HSE06@PBE predicts that the (110) face of CaHF in F-43m (slab thickness = 11.6 Å) has a calculated band gap of 4.9 eV.
LDA predicts that Sc2InAlO6 in R3 has an energy of formation of -3.3 eV/atom.
LDA predicts that a sheet of MoSTe in P63mc (2 monolayers) (remark: doubtful) has an ionization energy of 3.6 eV.
rev-vdW-DF2 predicts that Sc2Ge2S5 in P-3m1 has a volume of 21 Å³/atom.
r²SCAN predicts that La2HfTiO7 in Imma (remark: doubtful: it includes the strain energy of another functional's geometry) has an energy of formation of -3.8 eV/atom.
GGA-PBE gives the (111) face of L12 LuGa3 (slab thickness = 7.3 Å) a mean distance to the nearest neighbour of 2.898 Å, a distance between the film's outermost nuclei of 5.115 Å and a shortest distance between two atoms of 2.848 Å.
SevenNet-l3i5 (machine-learned potential) gives Na3TaSb2O9 in P-3m1 (remark: doubtful: the cell and its end members may not have kept one structure) an energy of mixing from NaTaO3 and NaSbO3 in the Pm-3m structure of -26.69 meV/atom.
LDA gives a sheet of WSeTe in P63mc (2 monolayers) (remark: doubtful) an ionization energy of 4.2 eV.